Within AM05, the Y-Pd-Mg-Ga compound Y6Pd4MgGa in I4/mmm (remark: doubtful: it includes the strain energy of another functional's geometry) is found to have a ΔH_mix relative to Y3Pd2Mg (P4/mmm) and Y3Pd2Ga (P4/mmm) of 2.912 meV atom⁻¹.